crystal, space group, method, result
KNa2Tl5Co4W4O20, "P1, no. 1", r²SCAN+U, energy lowering from the most stable collinear to a spiral spin structure 3.3 meV per magnetic atom; spin-spiral twist rate q 303 ° per nm; pitch length of the magnetic spiral 12 Å
Hf2Mn3Al, "R-3m, no. 166", r2SCAN, energy lowering from the most stable collinear to a spiral spin structure 0.0 meV per magnetic atom; spin-spiral twist rate q 0 ° per nm; deviation from collinearity of the nearest mutually rotated spins in the spin spiral 0.00 deg
FeAl, "P21/m, no. 11", r2SCAN, energy lowering from the most stable collinear to a spiral spin structure 0.0 meV per magnetic atom; spin-spiral twist rate q 0 ° per nm; deviation from collinearity of the nearest mutually rotated spins in the spin spiral 0.00 deg; fraction of the spin-twist energy cost canceled by competing exchange interactions 25 %
Li6MgNiCr6O14, "R-3, no. 148", r²SCAN+U, energy lowering from the most stable collinear to a spiral spin structure 0.0 meV per magnetic atom; spin-spiral twist rate q 0 ° per nm; deviation from collinearity of the nearest mutually rotated spins in the spin spiral 0.00 deg
CuPtO2, "I4122, no. 98", r²SCAN+U, energy lowering from the most stable collinear to a spiral spin structure 0.0 meV per magnetic atom; spin-spiral twist rate q 0 ° per nm; deviation from collinearity of the nearest mutually rotated spins in the spin spiral 0.00 deg
Cu5FeSc6O13, "P-6m2, no. 187", r²SCAN+U, energy lowering from the most stable collinear to a spiral spin structure 16.5 meV per magnetic atom; spin-spiral twist rate q 743 ° per nm; pitch length of the magnetic spiral 5 Å; deviation from collinearity of the nearest mutually rotated spins in the spin spiral 60 deg
MnAs2O6, "P-31m, no. 162", r2SCAN, energy lowering from the most stable collinear to a spiral spin structure 0.2 meV per magnetic atom
Zn3NiO4, "Cm, no. 8", r²SCAN+U, energy lowering from the most stable collinear to a spiral spin structure 0.0 meV per magnetic atom; spin-spiral twist rate q 0 ° per nm; deviation from collinearity of the nearest mutually rotated spins in the spin spiral 0.00 deg